At the r2SCAN level, monoclinic TaCoIr (C2/m) shows a resistivity × MFP, worst axis of 20.0 ×10⁻¹⁶ Ω m² and a spin polarization P of the electric current of 30 %.

According to r2SCAN, Na4Ce3PuS8 (R-3m) has a max. atomic-sphere spin moment m_s of 4.74 μ_B.

According to r2SCAN, rhombohedral Nb3P6TeO24 (R3) has a minimum P–O interatomic distance of 1.51 Å, a minimum Nb–O interatomic distance of 1.94 Å and a minimum Te–O interatomic distance of 2.07 Å.

According to r2SCAN, orthorhombic Ca2Pd3As3 (Immm) has an imaginary part of the interband dielectric function at 3 eV of 8.9 and an imaginary part of the interband dielectric function at 5 eV of 6.1.